Calculations on the elementary step N$_{2}$H$_{4}$* → NH$_{2}$NH* + H* on Rh(211) precovered with 1.7 cyclopentadienyl groups per nm² (1.78 nm² cell) with harmonic transition-state theory on RPBE//rev-vdW-DF2 (remark: the search may have missed a lower arrangement of the layer) yield a log10 k$_{f}$(200 °C) in s⁻¹ of 6.7, a log10 k$_{f}$(300 °C) in s⁻¹ of 7.8, a log10 k$_{f}$(400 °C) in s⁻¹ of 8.6 and a common logarithm of the rate constant of the back reaction in s⁻¹ per site, at 300 °C and unit coverages of 1.8.
Calculations on O$_{2}$* → 2 O* on Cp-precovered Ir(211) (1.6 Cp/nm²) (1.82 nm² cell) with harmonic transition-state theory on rev-vdW-DF2 (remark: this method missed its lab check on clean surfaces' barriers) yield a log10 k$_{f}$(200 °C) in s⁻¹ of 12.8, a log10 k$_{f}$(300 °C) in s⁻¹ of 12.8, a log10 k$_{f}$(400 °C) in s⁻¹ of 12.8 and a common logarithm of the rate constant of the back reaction in s⁻¹ per site, at 300 °C and unit coverages of -9.7.
With harmonic transition-state theory on RPBE//rev-vdW-DF2, we obtain for the reaction AlH3(N(CH3)3)* → AlH2(N(CH3)3)* + H* on Al/Ni-terminated NiAl(110) precovered with 2.4 dmap per nm² (1.64 nm² cell, dmap: 1-dimethylamino-2-propoxide) (remark: the layer has a lower arrangement that the search missed; may be too fast, as any rise to the separated fragments isn't counted) a log10 k$_{f}$(200 °C) in s⁻¹ of 12.8, a log10 k$_{f}$(300 °C) in s⁻¹ of 12.9 and a log10 k$_{f}$(400 °C) in s⁻¹ of 12.9.
Calculations on the reaction N2O* → NO* + N* on Ru(0001) precovered with 1.3 dmpd per nm² (1.59 nm² cell, dmpd: 2,4-dimethylpentadienyl) with harmonic transition-state theory on r²SCAN+rVV10//rev-vdW-DF2 (remark: the same calculation in rev-vdW-DF2 missed its lab check on clean surfaces' barriers) yield a log10 k$_{f}$(200 °C) in s⁻¹ of 10.9, a log10 k$_{f}$(300 °C) in s⁻¹ of 11.3, a log10 k$_{f}$(400 °C) in s⁻¹ of 11.5, a common logarithm of the rate constant of the back reaction in s⁻¹ per site, at 300 °C and unit coverages of -8.1 and a log10 of the reactive sticking probability at 300 °C, assuming no blocking by the layer of 0.0.
With harmonic transition-state theory on rev-vdW-DF2, we obtain for the reaction SiH3CH3* → CH3* + SiH3* on Si-terminated MnP-type RhSi(011) (axes b < a < c) precovered with 20.2 Rh per nm² (1.58 nm² cell) (remark: this method missed its lab check on clean surfaces' barriers; it may split as it lands; the path may rise further; only an estimate, as no saddle converged; further bonds break past the saddle) a log10 k$_{f}$(200 °C) in s⁻¹ of 12.0, a log10 k$_{f}$(300 °C) in s⁻¹ of 12.1 and a log10 k$_{f}$(400 °C) in s⁻¹ of 12.1.
With harmonic transition-state theory on r²SCAN+rVV10//rev-vdW-DF2, we obtain for the reaction Hf(cyclo[CCHCHCHCH])Cl* → HfCl* + cyclo[CCHCHCHCH]* on Hf/N-terminated HfN(100) (remark: the same calculation in rev-vdW-DF2 missed its lab check on barriers; the saddle is mainly another motion than the bond's breaking) a log10 k$_{f}$(200 °C) in s⁻¹ of -10.8, a log10 k$_{f}$(300 °C) in s⁻¹ of -6.6, a log10 k$_{f}$(400 °C) in s⁻¹ of -3.6 and a common logarithm of the rate constant of the back reaction in s⁻¹ per site, at 300 °C and unit coverages of 7.8.
Calculations on cyclo[CH$_{2}$CH$_{2}$CH$_{2}$CH$_{2}$CH$_{2}$CH](ads) → cyclo[CH$_{2}$CH$_{2}$CH$_{2}$CH$_{2}$CHCH](ads) + H(ads) over Si-terminated Mo$_{5}$Si$_{3}$ (110) with harmonic transition-state theory on rev-vdW-DF2 (remark: this method missed its lab check on barriers; the barrier may be too low, as DFT didn't follow the whole path) yield a log10 k$_{f}$(200 °C) in s⁻¹ of 2.6, a log10 k$_{f}$(300 °C) in s⁻¹ of 4.3, a log10 k$_{f}$(400 °C) in s⁻¹ of 5.6 and a common logarithm of the rate constant of the back reaction in s⁻¹ per site, at 300 °C and unit coverages of 0.1.
With harmonic transition-state theory on RPBE//rev-vdW-DF2, we obtain for the reaction AlH3(N(CH3)3)* → AlH2(N(CH3)3)* + H* on Al-terminated θ-CuAl2(001) precovered with 2.2 hfac per nm² (1.83 nm² cell, hfac: hexafluoroacetylacetonate) (remark: the surface itself rearranges; the layer rearranges into a lower form than its reference; the layer has a lower arrangement that the search missed; counts from the reactant's rearranged layer; the top may be too high, as its layer is in a higher form than the reactant's; the search may have missed a lower arrangement of the layer; may be too fast, as any rise to the separated fragments isn't counted) a log10 k$_{f}$(200 °C) in s⁻¹ of 10.3, a log10 k$_{f}$(300 °C) in s⁻¹ of 11.0 and a log10 k$_{f}$(400 °C) in s⁻¹ of 11.6.